Computed values

HSEsol gives a tetragonal GaNbO4(110) slab (I41md) (t_film = 4.6 Å) a valence band maximum below the vacuum level of 9.10 eV.